Calculated properties

| Formula | Space group | Case | Functional | Remark | Result |
|---|---|---|---|---|---|
| gas-phase reaction MoCl5 + cyclo[NHSiH2NHSiH2] → Mo(NHSiH2NHSiH2Cl)Cl4 | - | second reactant: a molecular model of a silazane ring of two Si; surface modeled: silicon nitride | PBE0-D3(BJ)//ωB97X-D3(BJ) | not checked against measurements; a structure keeps a stray imaginary mode | reaction enthalpy ΔHr (298 K) -165.0 kJ mol⁻¹ |
| amorphous Ga2O3 | - | O atom (bonded to 3 Ga; 3.12 Å from the defect) at interstitial H (charge -1; as H on metal; nearest metals Ga at 1.5 Å, Ga at 3.0 Å, Ga at 3.1 Å, Ga at 3.1 Å and Ga at 3.2 Å) | HSE06 on r2SCAN geometries | such values missed their lab check; a learned potential made the glass; usually not the lowest form at this charge | ¹⁷O quadrupolar coupling constant C_Q 5.91 MHz |
| gaseous ZnHI | - | name: hydridoiodozinc | ωB97M-V//ωB97X-D3(BJ) | not checked against measurements | ionisation energy (vertical) 9.65 eV; IE_ad 9.50 eV; adiabatic electron affinity 0.49 eV |
| capacitor at V = 0 (film: wurtzite GaN (0001), both electrodes: TiN (111) with N termination) | - | 8 cation planes thick, rock-salt TiN strained to fit the film, abrupt single-domain model, at the interface that the polarization points toward | r2SCAN+rVV10 | not checked against measurements; the electrode is strained by up to 6.6%; an electrode reconstructed | vertical distance between the outermost film cations and the electrode's surface plane 1.94 Å; out-of-plane buckling of the electrode's atomic layer adjacent to the film 0.00 Å; σ_Bader (electrode half next to the interface) -4.15 e/nm²; average Bader charge of the film's outermost N atoms -1.60 e; furthest extent of the film's nitrogen beyond its last cation layer towards the electrode -0.63 Å |
| elemental silicon | - | defect pair of substitutional sulfur and substitutional zinc (SSi–ZnSi), charge 0, atom: Si with 1 S at 2.34 Å and 3 Si at 2.35 to 2.37 Å, 2.3 Å from the defect | HSE06 ΔSCF on r2SCAN geometries | such values missed their lab check; one k-point can split like atoms by about 0.3 eV; the frozen core may make Si's shifts 10 to 20% too large | Si 2p core-level binding energy shift from the defect-free crystal 1.10 eV |
| aluminium arsenide | - | arsenic-site fluorine (FAs), charge state 0, optimized geometry with off-center F, similar to an interstitial-vacancy complex | r2SCAN meta-GGA | - | F displacement from the ideal lattice site 1.31 Å |
| bare (110) face of tungsten | - | reaction HfCp(NMe2)3 → Hf(C5H5)(NMe2)2* + NMe2* (HfCp(NMe2)3 = (cyclopentadienyl)tris(dimethylamido)hafnium) at a full inhibitor layer of pyridine (bound by pyridine → C5H4N* + ½ H2; 4.7 per nm²), supercell area of 1.48 nm² | optB88-vdW//r2SCAN+rVV10 | not checked against measurements; from a constrained structure, not a true saddle | saddle-point energy relative to the isolated reactants 5.03 eV; reaction barrier from the adsorbed state 5.91 eV; transition-state destabilization by the inhibitor (positive if raised), inhibited minus uninhibited surface at their respective best sites 7.26 eV |
| Ta5Ge3 | I4/mcm | r2SCAN structure | r2SCAN + Boltzmann transport with a constant relaxation time | this method missed its lab check on Hall coefficients for a constant mean free path; the mean Hall coefficient's sign depends on the scattering that is assumed | low-field Hall coefficient R0 for H ∥ a at T = 295 K -8.56 ×10⁻¹⁰ m³/C; weak-field ordinary Hall constant at 295 K for a c-axis field (positive if hole-like) 11.7 ×10⁻¹⁰ m³/C; direction-averaged ordinary low-field Hall coefficient RH at 295 K (negative for electrons) -1.81 ×10⁻¹⁰ m³/C |